triclinic LaMg2GaO5 in P-1, No. 2 by r²SCAN → crystallographic density Dx 5.16 g/cm^3, cohesive energy 5.59 eV per atom
orthorhombic BaWC2 in Pbca, No. 61 by r2SCAN+rVV10 → crystallographic density Dx 7.62 g/cm^3, E_hull (compound itself excluded from the hull) 227 meV atom⁻¹, cohesive energy 6.45 eV per atom